BF(OH)⁺ + OH + 2e⁻ channel in electron ionization of gas-phase BF(OH)2 | r2SCAN-D4//ωB97X-D3(BJ) (remark: not checked against measurements) | 0 K thermochemical threshold energy 13.86 eV
amorphous InGaZnO4 with 6.9 OH groups/nm², Si atom (in SiH3; bonded to 3 H, and to O of the surface) of the adsorbed product of the step O-H* + SiH3(NiPr2) → O-SiH3* + HNiPr2, surface coverage 0.86 nm⁻² | r2SCAN+rVV10 (remark: one small patch, and a learned potential made the glass; the surface is metastable, as it has a lower form; the product may have lower forms) | shortest Si-H bond distance 1.48 angstrom | largest bond length d(Si–H) 1.50 angstrom | silicon–oxygen bond distance to the surface 1.62 angstrom | Δz above the uppermost heavy atom of the adsorbate-free surface 0.2 angstrom
gallium monoarsenide (GaAs) [#216], interstitial He at the antiphase boundary on (110), after in-plane rigid-body translation from the ideal configuration, in the 0 charge state | r2SCAN (VASP) (remark: not checked against measurements) | E_seg at the most favorable fault site, negative for attraction to the fault 0.009 eV | segregation energy at the lowest-energy site near the fault (negative = bound) -0.019 eV
Rh [Fm-3m], I migration by the interstitial mechanism, on the way I takes a site of Rh and pushes that atom out | r2SCAN+rVV10 on rescaled r2SCAN geometries (remark: not checked against measurements; the small cell strains the interstitial, raising its energy; the small cell strains the saddle, raising its energy; the barrier differs much at the rougher settings that chose the path) | migration energy for three-dimensional diffusion excluding zero-point energy 0.86 eV | energy barrier to diffusion in 3D with zero-point vibrational energy from r2SCAN 0.83 eV
polar orthorhombic (Pca21) ZrO2 with Gd on 12.5% of the cation sites and Ta on 12.5% of the cation sites, stress-free, one quasi-random Zr24Gd4Ta4O64 cell, uniform polarization reversal with the polar and spacer layers swapping roles | DFT (r2SCAN) (remark: the same calculation in r2SCAN+rVV10 missed its lab check; real films switch at far lower fields) | intrinsic coercive field for forward switching, from the steepest slope of the energy path 5.1 MV/cm | intrinsic Ec from the steepest slope of the path (backward) 8.4 MV/cm
amorphous Al2O3 with 7.2 OH/nm², reaction Si(nBu)(OH)3 → C4H11O3Si* + H* (by O-H scission; Si(nBu)(OH)3 = butyltrihydroxysilane), surface cell area 1.11 nm² | ωB97M-V//r2SCAN+rVV10 (remark: not checked against measurements; one patch of a glass that a learned potential made; the slab has a lower form) | reaction energy from the separated reactants to the adsorbed products -1.55 eV
amorphous Ga-Zn oxide (Ga:Zn = 1:2), H atom (neighbours Ga at 1.52 Å (which has 3 O), Zn at 2.23 Å (4 O); nearest O at 2.11 and 2.54 Å) at interstitial H (charge -1; as H on metal; nearest metals Ga at 1.5 Å, Zn at 2.2 Å, Zn at 2.3 Å, Zn at 2.9 Å and Zn at 3.4 Å) | LAK on r2SCAN geometries (remark: such values missed their lab check, which had only other elements; a learned potential made the glass; usually not the lowest form at this charge) | electric quadrupole coupling constant C_Q of the ²H nucleus 0.083 MHz | η (EFG) 0.09
a Si dangling bond (backed by two Si and one O) near the interface of Al2O3 on Si(001), 0.6 Å into the Si from interface 1, the upper (001) face of Si against Al2O3, total charge +1, reaction: Si-H + H on an anion → bare Si + H2 | HISS + transition-state theory with a kT/h prefactor (remark: one path at one site in one model; the same calculation in HSE06 missed its lab check) | log10 kf (kf in s⁻¹, ZPE-corrected) at 125 °C -2.6 | log10 kf (kf in s⁻¹, ZPE-corrected) at 400 °C 4.0